When an O atom (bonded to 4 In; to 3 In without the defect; 3.76 Å from the defect) at interstitial H (charge -1; as a hydroxyl; nearest metals In at 2.5 Å, In at 2.6 Å, In at 2.7 Å, In at 2.8 Å and In at 2.9 Å) in glassy In₂O₃ is calculated with HSE06 on r²SCAN geometries (remark: such values missed their lab check; a learned potential made the glass; it may ionize in a larger cell; metals trap two of the electrons, and in HSE06 such forms are almost never as stable as charge +1; includes a lasting rearrangement of the glass), the C_Q(¹⁷O) is 3.24 MHz.
We ran LAK on r²SCAN geometries on an O atom (bonded to 2 Ga and 1 Zn at 1.83 to 1.94 Å) in amorphous phase of In-Ga-Zn-O with 1:4:1 cation stoichiometry (undefected host, quenched structure no. 6) (remark: such values missed their lab check; a learned potential made the glass) and found that its C_Q(¹⁷O) is 4.51 MHz.
We ran HSE06 on r²SCAN geometries on an O atom (bonded to 2 In, 1 Ga and 1 Zn; to 1 In, 1 Ga and 1 Zn without the defect; 2.19 Å from the defect) at an O vacancy (charge +2; the missing O was bonded to 2 In and 2 Zn; nearest metals In at 2.3 Å, In at 2.5 Å, Zn at 2.5 Å, Zn at 2.7 Å and Zn at 2.8 Å) in amorphous phase of In-Ga-Zn-O with 5:1:3 cation stoichiometry (remark: such values missed their lab check; a learned potential made the glass; includes a lasting rearrangement of the glass) and found that its C_Q(¹⁷O) is 3.40 MHz.
We ran r²SCAN on an O atom (bonded to 4 Ga; to 3 Ga without the defect; 2.56 Å from the defect) at interstitial H (charge -1; as H on metal; nearest metals Zn at 1.7 Å, Ga at 1.7 Å, Zn at 2.8 Å, Ga at 3.1 Å and Ga at 3.1 Å) in amorphous Ga-Zn mixed oxide with a molar Ga-to-Zn ratio of 5:1 (remark: such values missed their lab check; a learned potential made the glass; usually not the lowest form at this charge; the sign means little, as η is near 1) and found that its C_Q(¹⁷O) is -1.68 MHz and its η (EFG) is 0.92.
When an O atom (bonded to 2 In and 1 Ga at 1.84 to 2.12 Å) in amorphous phase of In-Ga-Zn-O with 2:3:1 cation stoichiometry (undefected host, quenched structure no. 8) is calculated with LAK on r²SCAN geometries (remark: such values missed their lab check; a learned potential made the glass), the C_Q(¹⁷O) is 4.53 MHz.
We ran LAK on r²SCAN geometries on an O atom (bonded to 1 In and 4 Zn at 1.99 to 2.31 Å) in amorphous In-Zn mixed oxide with a molar In-to-Zn ratio of 1:3 (undefected host, quenched structure no. 7) (remark: such values missed their lab check; a learned potential made the glass) and found that its C_Q(¹⁷O) is 1.91 MHz.
When an O atom (bonded to 1 Ga and 2 Zn at 1.83 to 1.99 Å) in amorphous phase of In-Ga-Zn-O with 1:3:6 cation stoichiometry (undefected host, quenched structure no. 8) is calculated with LAK on r²SCAN geometries (remark: such values missed their lab check; a learned potential made the glass), the C_Q(¹⁷O) is 3.76 MHz.
When an O atom (bonded to 3 Ga at 1.83 to 2.25 Å) in amorphous In-Ga mixed oxide with a molar In-to-Ga ratio of 1:2 (undefected host, quenched structure no. 3) is calculated with r²SCAN with semicore states (remark: such values missed their lab check; a learned potential made the glass), the C_Q(¹⁷O) is 5.06 MHz.
We ran LAK on r²SCAN geometries on an O atom (bonded to 2 In, 1 Ga and 1 Zn; to 1 In, 1 Ga and 1 Zn without the defect; 3.89 Å from the defect) at interstitial H (charge -1; as H on metal; nearest metals Ga at 1.6 Å, Zn at 1.9 Å, Zn at 3.1 Å, In at 3.2 Å and In at 3.3 Å) in amorphous phase of In-Ga-Zn-O with 2:1:3 cation stoichiometry (remark: such values missed their lab check; a learned potential made the glass; usually not the lowest form at this charge; includes a lasting rearrangement of the glass) and found that its C_Q(¹⁷O) is 3.07 MHz.
We ran LAK on r²SCAN geometries on an O atom (bonded to 3 In; 2.49 Å from the defect) at an O vacancy holding two H (charge 0; as two H on metals; the missing O was bonded to 3 In and 1 Ga; nearest metals Ga at 2.1 Å, In at 2.2 Å, In at 2.2 Å, In at 2.3 Å and In at 3.6 Å) in amorphous In-Ga oxide (In:Ga = 3:1) (remark: such values missed their lab check; a learned potential made the glass) and found that its C_Q(¹⁷O) is 4.10 MHz.
We ran LAK on r²SCAN geometries on an O atom (bonded to 4 In at 2.11 to 2.35 Å) in amorphous In-Ga mixed oxide with a molar In-to-Ga ratio of 1:1 (undefected host, quenched structure no. 7) (remark: such values missed their lab check; a learned potential made the glass) and found that its C_Q(¹⁷O) is 1.41 MHz.
When an O atom (bonded to 2 Ga and 1 Zn; 3.17 Å from the defect) at an O vacancy (charge 0; the missing O was bonded to 2 Ga and 1 Zn; nearest metals Zn at 1.5 Å, Ga at 1.6 Å, Ga at 1.8 Å, Ga at 3.1 Å and Ga at 3.3 Å) in amorphous Ga-Zn mixed oxide with a molar Ga-to-Zn ratio of 2:1 is calculated with r²SCAN (remark: such values missed their lab check; a learned potential made the glass), the C_Q(¹⁷O) is 5.24 MHz and the η (EFG) is 0.66.
We ran LAK on r²SCAN geometries on an O atom (neighbours Ga at 1.85 Å (which has 3 O), Ga at 1.92 Å (4 O), Ga at 2.05 Å (5 O); 2.36 Å from the defect) at an O vacancy holding one H (charge +1; as H on metal; the missing O was bonded to 3 Ga; nearest metals Ga at 1.7 Å, Ga at 2.1 Å, Ga at 2.2 Å, Ga at 3.4 Å and Ga at 3.6 Å) in amorphous In-Ga mixed oxide with a molar In-to-Ga ratio of 1:5 (remark: such values missed their lab check; a learned potential made the glass; the structure isn't a minimum in HSE06) and found that its C_Q(¹⁷O) is 6.33 MHz and its η (EFG) is 0.71.
We ran LAK on r²SCAN geometries on an O atom (bonded to 3 In; 2.75 Å from the defect) at an O vacancy (charge +2; the missing O was bonded to 4 In; nearest metals In at 2.2 Å, In at 2.3 Å, In at 2.3 Å, In at 2.5 Å and In at 3.6 Å) in amorphous In-Ga mixed oxide with a molar In-to-Ga ratio of 2:1 (remark: such values missed their lab check; a learned potential made the glass) and found that its C_Q(¹⁷O) is 3.97 MHz.
When an O atom (bonded to 1 Ga and 3 Zn; to 1 Ga and 2 Zn without the defect; 3.72 Å from the defect) at interstitial H (charge -1; as a hydroxyl; nearest metals Zn at 2.4 Å, Zn at 2.5 Å, Zn at 2.6 Å, Zn at 2.6 Å and Zn at 2.8 Å) in amorphous Ga-Zn mixed oxide with a molar Ga-to-Zn ratio of 1:5 is calculated with HSE06 on r²SCAN geometries (remark: such values missed their lab check; a learned potential made the glass; it may ionize in a larger cell; metals trap two of the electrons, and in HSE06 such forms are almost never as stable as charge +1; includes a lasting rearrangement of the glass), the C_Q(¹⁷O) is 3.06 MHz.
When an O atom (bonded to 2 In and 1 Zn; 2.84 Å from the defect) at interstitial H (charge +1; as a hydroxyl; nearest metals In at 2.6 Å, In at 2.6 Å, In at 2.6 Å, In at 2.8 Å and In at 3.4 Å) in amorphous In-Zn mixed oxide with a molar In-to-Zn ratio of 5:1 is calculated with LAK on r²SCAN geometries (remark: such values missed their lab check; a learned potential made the glass), the C_Q(¹⁷O) is 4.65 MHz.
We ran LAK on r²SCAN geometries on an O atom (bonded to 3 In and 1 Zn at 2.14 to 2.30 Å) in amorphous In-Zn mixed oxide with a molar In-to-Zn ratio of 2:1 (undefected host, quenched structure no. 3) (remark: such values missed their lab check; a learned potential made the glass) and found that its C_Q(¹⁷O) is 3.50 MHz.
When an O atom (bonded to 3 In and 1 Zn; 3.48 Å from the defect) at interstitial H (charge -1; as a hydroxyl; nearest metals In at 2.5 Å, In at 2.5 Å, In at 2.7 Å, Zn at 2.8 Å and In at 2.9 Å) in amorphous In-Zn mixed oxide with a molar In-to-Zn ratio of 1:1 is calculated with r²SCAN (remark: such values missed their lab check; a learned potential made the glass; it may ionize in a larger cell; metals trap two of the electrons, and in HSE06 such forms are almost never as stable as charge +1), the C_Q(¹⁷O) is -1.90 MHz and the η (EFG) is 0.75.
We ran HSE06 on r²SCAN geometries on an O atom (bonded to 3 In; 2.85 Å from the defect) at an O vacancy with one H 3.2 Å away (charge -1; as H on metal; the missing O was bonded to 2 In, 1 Ga and 1 Zn; the metals nearest to the vacant site are Ga at 1.5 Å, In at 1.9 Å, In at 2.1 Å, Ga at 3.7 Å and In at 3.8 Å) in amorphous phase of In-Ga-Zn-O with 4:1:1 cation stoichiometry (remark: such values missed their lab check; a learned potential made the glass; it may ionize in a larger cell; metals trap two of the electrons, and in HSE06 such forms are almost never as stable as charge +1; includes a lasting rearrangement of the glass) and found that its C_Q(¹⁷O) is 4.64 MHz.
When an O atom (bonded to 2 In and 2 Zn; 3.13 Å from the defect) at an O vacancy with one H 2.4 Å away (charge -1; as H on metal; the missing O was bonded to 2 In and 2 Zn; the metals nearest to the vacant site are In at 1.8 Å, Zn at 2.2 Å, In at 2.4 Å, Zn at 2.4 Å and Zn at 3.5 Å) in amorphous In-Zn oxide (In:Zn = 1:2) is calculated with HSE06 on r²SCAN geometries (remark: such values missed their lab check; a learned potential made the glass; it may ionize in a larger cell; metals trap two of the electrons, and in HSE06 such forms are almost never as stable as charge +1), the C_Q(¹⁷O) is 2.03 MHz.
When an O atom (bonded to 2 Ga and 1 Zn; 3.38 Å from the defect) at interstitial H (charge -1; as H on metal; nearest metals Zn at 1.6 Å, Zn at 1.8 Å, Ga at 3.1 Å, Ga at 3.1 Å and Zn at 3.3 Å) in amorphous Ga-Zn oxide (Ga:Zn = 1:1) is calculated with r²SCAN (remark: such values missed their lab check; a learned potential made the glass; usually not the lowest form at this charge), the C_Q(¹⁷O) is 5.73 MHz and the η (EFG) is 0.48.
We ran LAK on r²SCAN geometries on an O atom (neighbours Zn at 1.88 Å (which has 4 O), Ga at 1.89 Å (5 O), Ga at 1.96 Å (5 O); 2.8 Å from the defect) at interstitial H (charge -1; as H on metal; nearest metals Zn at 1.6 Å, In at 1.9 Å, Zn at 2.5 Å, Ga at 3.5 Å and Ga at 3.5 Å) in glassy InGaZnO₄ (remark: such values missed their lab check; a learned potential made the glass; usually not the lowest form at this charge) and found that its C_Q(¹⁷O) is 4.46 MHz and its η (EFG) is 0.24.
When an O atom (bonded to 3 Ga; 3.81 Å from the defect) at interstitial H (charge +1; as a hydroxyl; nearest metals Ga at 2.4 Å, Ga at 2.4 Å, Zn at 2.6 Å, Zn at 2.7 Å and In at 2.8 Å) in amorphous phase of In-Ga-Zn-O with 1:2:1 cation stoichiometry is calculated with HSE06 on r²SCAN geometries (remark: such values missed their lab check; a learned potential made the glass), the C_Q(¹⁷O) is 6.26 MHz.
We ran LAK on r²SCAN geometries on an O atom (bonded to 3 Ga and 1 Zn; 2.63 Å from the defect) at interstitial H (charge -1; as a hydroxyl; nearest metals Ga at 2.4 Å, Ga at 2.7 Å, Ga at 2.7 Å, In at 2.7 Å and In at 2.8 Å) in amorphous phase of In-Ga-Zn-O with 1:3:2 cation stoichiometry (remark: such values missed their lab check; a learned potential made the glass; metals trap two of the electrons, and in HSE06 such forms are almost never as stable as charge +1) and found that its C_Q(¹⁷O) is -2.59 MHz.
When an O atom (bonded to 3 In and 1 Ga; 3.13 Å from the defect) at an O vacancy holding one H (charge +1; as H on metal; the missing O was bonded to 3 In; nearest metals In at 1.9 Å, In at 2.1 Å, In at 2.3 Å, In at 3.1 Å and Ga at 3.3 Å) in amorphous phase of In-Ga-Zn-O with 2:1:1 cation stoichiometry is calculated with HSE06 on r²SCAN geometries (remark: such values missed their lab check; a learned potential made the glass), the C_Q(¹⁷O) is -2.35 MHz.
When an O atom (bonded to 1 Ga and 2 Zn; 3.15 Å from the defect) at an O vacancy holding one H (charge -1; as H on metal; the missing O was bonded to 1 In and 2 Zn; nearest metals Zn at 1.6 Å, Zn at 1.8 Å, In at 1.8 Å, In at 2.8 Å and Zn at 2.8 Å) in amorphous phase of In-Ga-Zn-O with 1:1:4 cation stoichiometry is calculated with LAK on r²SCAN geometries (remark: such values missed their lab check; a learned potential made the glass; metals trap two of the electrons, and in HSE06 such forms are almost never as stable as charge +1), the C_Q(¹⁷O) is 3.76 MHz.
We ran r²SCAN on an O atom (bonded to 2 In and 2 Zn; 2.61 Å from the defect) at an O vacancy holding one H (charge +1; as H on metal; the missing O was bonded to 1 In and 2 Zn; nearest metals Zn at 1.9 Å, Zn at 1.9 Å, In at 2.8 Å, Ga at 3.2 Å and Ga at 3.4 Å) in amorphous phase of In-Ga-Zn-O with 1:1:2 cation stoichiometry (remark: such values missed their lab check; a learned potential made the glass) and found that its C_Q(¹⁷O) is 2.11 MHz and its η (EFG) is 0.83.
We ran r²SCAN on an O atom (bonded to 3 Ga; 2.07 Å from the defect) at an O vacancy (charge +2; the missing O was bonded to 4 Ga; nearest metals Ga at 2.1 Å, Ga at 2.2 Å, Ga at 2.3 Å, Ga at 2.5 Å and Ga at 3.4 Å) in glassy Ga₂O₃ (remark: such values missed their lab check; a learned potential made the glass) and found that its C_Q(¹⁷O) is 4.82 MHz and its η (EFG) is 0.30.
When an O atom (bonded to 3 Zn; to 4 Zn without the defect; 2.98 Å from the defect) at interstitial H (charge -1; as H on metal; nearest metals Zn at 1.6 Å, Zn at 1.7 Å, Zn at 2.4 Å, Zn at 2.5 Å and In at 3.1 Å) in amorphous In-Zn oxide (In:Zn = 1:5) is calculated with r²SCAN (remark: such values missed their lab check; a learned potential made the glass; usually not the lowest form at this charge), the C_Q(¹⁷O) is -4.01 MHz and the η (EFG) is 0.62.
When an O atom (bonded to 1 In, 1 Ga and 1 Zn; 3.83 Å from the defect) at an O vacancy holding one H (charge +1; as H on metal; the missing O was bonded to 1 Ga and 3 Zn; nearest metals Ga at 1.8 Å, Zn at 2.1 Å, Zn at 2.4 Å, Zn at 2.5 Å and In at 3.2 Å) in amorphous phase of In-Ga-Zn-O with 3:2:1 cation stoichiometry is calculated with HSE06 on r²SCAN geometries (remark: such values missed their lab check; a learned potential made the glass), the C_Q(¹⁷O) is 5.20 MHz.
When an O atom (bonded to 4 Zn; 3.32 Å from the defect) at an O vacancy (charge 0; the missing O was bonded to 1 In and 3 Zn; nearest metals In at 1.8 Å, Zn at 1.9 Å, Zn at 2.1 Å, Zn at 2.7 Å and Zn at 3.7 Å) in amorphous phase of In-Ga-Zn-O with 5:1:6 cation stoichiometry is calculated with LAK on r²SCAN geometries (remark: such values missed their lab check; a learned potential made the glass), the C_Q(¹⁷O) is 2.60 MHz.